rutile TiO2 (P42/mnm), Ru on Ti's site, charge 0, spin 1, about D2h symmetry, nucleus: O with 3 Ti at 1.91 to 1.99 Å, 5.39 Å from the atom with the most spin, mean of 4 alike by DD-PBE0 on HSE06 geometries (remark: the sign means little, as η is near 1) => ¹⁷O quadrupolar coupling constant C_Q 1.47 MHz
hydroxylated β-Ga2O3(010), with 5.8 terminal OH and 5.8 bridging OH per nm², reaction O-H* + WF6 → O-WF5* + HF (first ligand exchange), 1.37 nm² cell by r2SCAN+rVV10 (remark: not checked against measurements; a more strongly bound state lies off this path) => adsorption energy prior to reaction, negative for binding -1.14 eV
W at the coincidence interface of Cu(111) with N-terminated WC-type TaN(0001), one solute atom per 0.66 nm², matched at 4:3 surface cells, rotated by 30°, TaN strained by -0.6% and -0.6% by GGA-PBEsol (remark: the same calculation in r2SCAN missed its lab check; an idealized interface, with no sites tried inside the TaN; the two sides sheared, so it depends on the coverage; the fracture surfaces are metastable) => ΔW_sep per solute atom (Rice-Wang), solute on the TaN fracture surface, negative for embrittlement -0.31 eV
monoclinic HfO2, pair made of a Ba atom occupying a Hf lattice site and Cu at an interstitial site (Ba_Hf–Cu_i), charge 0, spin 1/2, about C1 symmetry, nucleus: O with 1 Cu at 1.93 Å and 3 Hf at 2.13 to 2.21 Å, 1.93 Å from the atom with the most spin by r2SCAN on HSE06 geometries (remark: in a test radical the isotropic part was over 25% off the all-electron value) => ¹⁷O isotropic hyperfine coupling constant -38.6 MHz, axial component of the ¹⁷O hyperfine tensor, (A∥ − A_iso)/2 -19.6 MHz